Within TASK, monoclinic CdZn3SSe3 [Cm, No. 8] is found to have a CBM effective mass of 0.17 mₑ.

Within DFT-PBEsol, CaAu2SiSTe3 [Cm] is found to have a calculated energy band gap of 0.53 eV.

Within DFT-r2SCAN, orthorhombic ZnGeN2 (+2.25% biaxial strain in the (001) plane, other dimensions held) is found to have a lowest Γ-point phonon frequency excluding acoustic modes (imaginary reported as negative) of 129.8 cm-1, a one-third of the trace of the high-frequency dielectric tensor of 5.693 and a zero-frequency electronic refractive index (directional average) of 2.386. Measurements on ZnGeN2 (Pna21) find a refractive index of 2.46 (film, at 632.8 nm, along c, ellipsometry).

tetragonal P3O4Br [P4/mmm, No. 123] was studied in PBEsol+D3, where its calculated energy band gap equals 0.00 eV.

Nb6PdGa [Pm-3] was studied in PET-OMat-S (machine-learned potential), where its lowest Γ-point phonon frequency excluding acoustic modes (imaginary reported as negative) equals 86.43 cm-1.

monoclinic SrBiBS4 [C2/m, No. 12] (-1.2% biaxial strain in the (100) plane) was studied in DFT-r2SCAN (remark: without LO-TO splitting), where its top zone-centre optical mode equals 910 cm-1.

Within BEEF-vdW, tetragonal SrCo2Si2 [I4/mmm, No. 139] (on the lattice of SrCo2Ge2) is found to have a density of states within about 0.2 eV of the Fermi energy of 0.729 states/eV per atom.

Within LDA (VWN), tetragonal Pt2NiGa [P4/mmm, No. 123] (+2.25% shear strain between [001] and [100]) is found to have a net magnetization of 0.00 μ_B/atom.

Within r2SCAN+D4, tetragonal AgZn2AlS4 [I-42m, No. 121] is found to have a CBM effective mass of 0.22 mₑ.

CaZrPt2 [P4/mmm] was studied in HSEsol (remark: doubtful), where its density of states within about 0.2 eV of the Fermi energy equals 0.447 states/eV per atom and its mean Fermi velocity ⟨v_F⟩ equals 6.151 10⁵ m/s.

Within DFT-r2SCAN, rhombohedral LaSc3O6 [R-3, No. 148] (remark: doubtful) is found to have a κ_ph ∥ c at room temperature of 3.352 W/mK.

monoclinic Ag2P2O7 [C2/m, No. 12] was studied in DFT-r2SCAN (remark: doubtful: the result may have an error that comes from the set-up or the analysis; without LO-TO splitting), where its top zone-centre optical mode equals 1111 cm-1.